| crystal | symmetry | functional | net spin moment [μB/atom] |
|---|---|---|---|
| BeCdS2 | P2_12_12_1, #19 | r2SCAN+rVV10 | 0.00 |